According to LAK on r²SCAN geometries, an O atom (bonded to 1 In and 3 Zn; 2.85 Å from the defect) at an O vacancy holding two H (charge 0; as two H on metals; the missing O was bonded to 1 In, 1 Ga and 1 Zn; nearest metals Zn at 2.1 Å, In at 2.1 Å, Zn at 2.7 Å, Ga at 3.0 Å and Ga at 3.1 Å) in melt-quenched amorphous InGaZnO4 (quench rate 3 K/ps) (remark: such values missed their lab check; a learned potential made the glass) has a C_Q(¹⁷O) of -1.83 MHz.